First-principles data

Task: estimate the DD-PBE0 on HSE06 geometries result for substitutional vanadium on the Si site in Si2N2O (space group Cmc21) (charge -2, spin 3/2, about C1 symmetry, nucleus: Si with 1 O at 1.64 Å and 3 N at 1.65 to 1.75 Å, 3.1 Å from the atom with the most spin).
Answer: net spin on the atom (in its Voronoi cell) 0.008 electrons

Q: What does HSE06 give for substitutional In on the Sn site in rutile SnO2 (charge 0, spin 1/2, about Cs symmetry, nucleus: Sn with 6 O at 2.04 to 2.07 Å, 4.74 Å from the atom with the most spin)?
A: The net spin on the atom (in its Voronoi cell) is 0.000 electrons.

Task: estimate the HSE06 result for Co on Si's site in zinc-blende SiGe (space group F-43m) (an ordered alloy, charge -2, spin 3/2, about Td symmetry, nucleus: Si with 4 Ge at 2.39 to 2.41 Å, 3.92 Å from the atom with the most spin, mean of 12 alike).
Answer: net spin on the atom (in its Voronoi cell) 0.016 electrons, net s spin on the atom (in its PAW sphere) 0.002 electrons, net p spin on the atom (in its PAW sphere) 0.003 electrons and net d spin on the atom (in its PAW sphere) 0.001 electrons

Q: What does r²SCAN on HSE06 geometries give for the Cd–Ge complex (Cd_Ga–Ge_Ga) in hexagonal GaN (charge +1, spin 1/2, about C1 symmetry, nucleus: Cd with 4 N at 2.13 to 2.27 Å, part of the defect, 2.27 Å from the atom with the most spin)?
A: The net spin on the atom (in its Voronoi cell) is 0.035 electrons.

Task: estimate the r²SCAN on HSE06 geometries result for Si on P's site in zinc-blende InP (space group F-43m) (charge 0, spin 1/2, about Cs symmetry, nucleus: P with 4 In at 2.55 to 2.57 Å, 4.16 Å from the atom with the most spin) (remark: sensitive to the k-mesh).
Answer: net spin on the atom (in its Voronoi cell) 0.026 electrons

Task: estimate the r²SCAN on HSE06 geometries result for the Zr–vacancy complex (Zr_Al–V_N) in w-AlN (charge -1, spin 1/2, about Cs symmetry, nucleus: Zr with 4 N at 2.12 to 2.86 Å, part of the defect and with the most spin).
Answer: net spin on the atom (in its Voronoi cell) 0.352 electrons

Q: What does HSE06 give for Pt on Si's site next to Sn on Si's site in diamond cubic Si (space group Fd-3m) (charge +1, spin 1/2, about Cs symmetry, nucleus: Sn with 3 Si at 2.55 to 2.56 Å and 1 Pt at 2.59 Å, part of the defect, 3.92 Å from the atom with the most spin)?
A: The net spin on the atom (in its Voronoi cell) is 0.009 electrons, the net s spin on the atom (in its PAW sphere) is -0.002 electrons, the net p spin on the atom (in its PAW sphere) is -0.001 electrons, the net d spin on the atom (in its PAW sphere) is 0.007 electrons and the net f spin on the atom (in its PAW sphere) is 0.001 electrons.

Task: estimate the DD-PBE0 on HSE06 geometries result for Ta on Hf's site next to interstitial N in monoclinic HfO2 (space group P21/c) (charge -3, spin 1/2, about C1 symmetry, nucleus: Ta with 6 O at 1.98 to 2.33 Å and 1 N at 2.10 Å, part of the defect and with the most spin).
Answer: net spin on the atom (in its Voronoi cell) 0.651 electrons

Task: estimate the r²SCAN on HSE06 geometries result for the Sc–C complex (Sc_Si–C_i) in 4H-SiC (space group P63mc) (4H polytype, charge 0, spin 1/2, on the quasi-cubic site of Si, about Cs symmetry, nucleus: Si with 4 C at 1.75 to 1.86 Å, 2.82 Å from the atom with the most spin).
Answer: net spin on the atom (in its Voronoi cell) 0.056 electrons

Q: What does DD-PBE0 on HSE06 geometries give for substitutional Rh on the Hf site in ordered Hf0.5Zr0.5O2 (space group Pc) (polar orthorhombic phase, Hf and Zr in alternate (001) planes, charge +1, spin 1, about C1 symmetry, nucleus: Zr with 7 O at 2.06 to 2.28 Å, 3.64 Å from the atom with the most spin)?
A: The net spin on the atom (in its Voronoi cell) is 0.005 electrons.

Q: What does r²SCAN on HSE06 geometries give for the F–H complex (F_O–H_i) in ZrSiO4 (space group I41/amd) (charge +1, spin 1/2, about C1 symmetry, nucleus: Si with 4 O at 1.60 to 1.73 Å, 3.11 Å from the atom with the most spin) (remark: this charge is never the stable one)?
A: The net spin on the atom (in its Voronoi cell) is 0.001 electrons.

Q: What does DD-PBE0 on HSE06 geometries give for the B–H complex (B_Ga–H_i) in zinc-blende GaAs (charge 0, spin 1/2, about C3v symmetry, nucleus: Ga with 4 As at 2.45 Å, 6.59 Å from the atom with the most spin, mean of 3 alike)?
A: The net spin on the atom (in its Voronoi cell) is 0.006 electrons.